Sc-Mg compound ScMg5 [#123] / r2SCAN meta-GGA / states at the Fermi level: 0.47 per eV per atom
SrCu4Ag8 [I4/mmm] / r2SCAN meta-GGA / plasma frequency: 5.88 eV / rms Fermi velocity: 8.63 ×10⁵ m/s / resistivity times mean free path: 13.0 ×10⁻¹⁶ Ω m² / lowest plasma frequency: 5.47 eV / highest plasma frequency: 6.07 eV / resistivity times mean free path along best axis: 12.6 ×10⁻¹⁶ Ω m²